Computed values

a film of CsBr (110) on InP (110) was studied in r2SCAN+rVV10, where its W_sep equals 0.383 J/m^2, its minimum interfacial distance equals 3.25 Å and its interface dipole potential step ΔV equals -1.67 eV. Within r2SCAN with HSE06 band edges, amorphous HfO2 with a Ba3Ir metal gate (remark: a learned potential made the glass; doubtful) is found to have a p-type barrier height of 4.66 eV. Within DFT (r2SCAN), the lithium magnesium sulfide Li2Mg5S6 (P42/nmc, No. 137) is found to have a formation enthalpy of -1.60 eV atom⁻¹. Within r2SCAN+rVV10, a film of TiO2 (110) [P42/mnm] on YPtSb (110) is found to have a W_sep of 1.43 J/m^2, a minimum interfacial distance of 2.12 Å and an interface dipole potential step ΔV of 1.30 eV. SiGe (001) contacted by Rh was studied in r2SCAN with HSE06 band edges, where its n-type barrier height equals 0.743 eV and its p-type barrier height equals 0.291 eV. Pm-3m SrMg(100) on P63mc BeO(10-10) was studied in r2SCAN+rVV10 (remark: this method failed a lab check: work of separation), where its W_sep equals 0.974 J/m^2. Within r2SCAN+rVV10, P21/c Pd7Se2(001) on Fm-3m TbTe(100) is found to have a W_sep of 2.39 J/m^2, a minimum interfacial distance of 2.60 Å and a contact potential difference V_CPD of 1.58 eV. Within DFT (r2SCAN), calcium magnesium nitride (CaMg2N2) (P-3m1, No. 164) is found to have a formation enthalpy of -0.98 eV atom⁻¹.